DFT results

Within r2SCAN with HSE06 band edges, Zn vacancy in ZnTa2O6 (space group P42/mnm) is found to have a number of unpaired electrons (q = +3) of 1 and a number of unpaired electrons (q = -2) of 0.00.

Within r2SCAN with HSE06 band edges, fluorine at the oxygen position in Ag1 Mo1 O6 P1 (space group P2₁/c) (site 4e at 0.04 0.16 0.76) is found to have a number of unpaired electrons (q = +1) of 0.00 and a number of unpaired electrons (q = 0) of 1.

A carbon monovacancy in α-magnesium sesquicarbide (site 4g at 0.21 0.88 0) was studied in r2SCAN with HSE06 band edges, where its number of unpaired electrons (q = +2) equals 0.00, its number of unpaired electrons (q = +1) equals 1 and its number of unpaired electrons (q = 0) equals 0.00.

Cl on S's site in AsSF (space group P21/m) was studied in r2SCAN+rVV10 with HSE06 band edges, where its number of unpaired electrons (q = +1) equals 0.00, its number of unpaired electrons (q = 0) equals 1 and its number of unpaired electrons (q = -1) equals 0.00.

Bromine at the sulfur position in arsenopyrite (iron arsenic sulfide) was studied in r2SCAN with HSE06 band edges, where its number of unpaired electrons (q = +1) equals 0.00, its number of unpaired electrons (q = 0) equals 1 and its number of unpaired electrons (q = -1) equals 0.00.

Nitrogen at the sulfur position in β-mercury sulfide (space group F-43m) was studied in r2SCAN+rVV10 with HSE06 band edges, where its number of unpaired electrons (q = +3) equals 2 and its number of unpaired electrons (q = +2) equals 1.

Within r2SCAN with HSE06 band edges, a sulfur monovacancy in Er2 Hf1 S5 (space group Pnma) (site 8d at 0.1 0.04 0.66) (remark: further charges may be stable) is found to have a number of unpaired electrons (q = +2) of 0.00 and a number of unpaired electrons (q = +1) of 1.

Within r2SCAN+rVV10 with HSE06 band edges, a cadmium monovacancy in Cd1 Te4 Zn3 (space group P-43m) is found to have a number of unpaired electrons (q = 0) of 0.00, a number of unpaired electrons (q = -1) of 1 and a number of unpaired electrons (q = -2) of 0.00.